Computed values

According to rev-vdW-DF2, the decomposition of surface-bound HCN to surface-bound CN and hydrogen adatom on Ru(10-15) has a C-H bond length in the transition state (breaking bond) of 1.50 Å, a transition-state imaginary-mode wavenumber with immobile slab atoms, sign dropped of 741 cm⁻¹, a q_Bader(ads) at the TS of -0.94 e and a zero-point vibrational energy correction to the forward reaction barrier of -0.15 eV.